Simulation summary

When the S(O) defect in m-HfO2 (on the O site with 3 Hf neighbours at a mean 2.08 Å, net spin 1 μB at charge +3 and 0 μB at charge +2) is calculated with HISS + one-dimensional multiphonon theory with HSE06 coupling (remark: it has rearranged away from the named sites; one charge is never the lowest (negative U); the host also self-traps holes; the repulsion is overstated; such values missed their lab check badly, and real capture can be far faster), the direct MPE hole capture cross section at 300 K (initial charge +2) is 1.8e-22 cm². When N on Ga's site in wurtzite GaN (P63mc) (net spin 1 μB at charge +1 and 0 μB at charge 0) is calculated with r2SCAN + one-dimensional multiphonon theory with HSE06 coupling (remark: from an extrapolated curve; other routes probably dominate; such values missed their lab check badly, and real capture can be far faster), the direct MPE hole capture cross section at 300 K (initial charge 0) is 6.8e-20 cm². When Ga(Zn)-Vac(O) in InGaZnO4 (P2/m, monoclinic) (with its cations ordered, on the O site with 3 In + 1 Zn neighbours at a mean 2.12 Å, net spin 0 μB at charge +3 and 1 μB at charge +2) is calculated with HISS + one-dimensional multiphonon theory with HSE06 coupling (remark: one charge is never the lowest (negative U); the pair isn't bound at some charges; from an extrapolated curve; near or past the s-wave limit, so it only shows fast capture; such values missed their lab check badly, and real capture can be far faster), the direct NMP electron capture cross section, 300 K, charge state +3 is 1.9e-11 cm². When Nb on Si's site in β-Si3N4 (P63/m) (net spin 1 μB at charge 0 and 2 μB at charge -1) is calculated with r2SCAN + one-dimensional multiphonon theory with HSE06 coupling (remark: from an extrapolated curve; other routes probably dominate; such values missed their lab check badly, and real capture can be far faster), the direct NMP electron capture cross section, 300 K, charge state 0 is 1e-20 cm². We ran r2SCAN + one-dimensional multiphonon theory with HSE06 coupling on the Pt(Si) defect in 4H-SiC (P63mc, hexagonal) (on the hexagonal site of Si, net spin 2 μB at charge 0 and 3 μB at charge -1) (remark: the spin is unsure; from an extrapolated curve; other routes probably dominate; such values missed their lab check badly, and real capture can be far faster) and found that its direct MPE hole capture cross section at 300 K (initial charge -1) is 2.5e-20 cm². When the Al(i) defect in diamond cubic Si (Fd-3m, cubic) (net spin 1 μB at charge +2 and 0 μB at charge +1) is calculated with r2SCAN + one-dimensional multiphonon theory with HSE06 coupling (remark: one charge would lose its carrier to a band; other routes probably dominate; such values missed their lab check badly, and real capture can be far faster), the direct MPE hole capture cross section at 300 K (initial charge +1) is 7.1e-22 cm².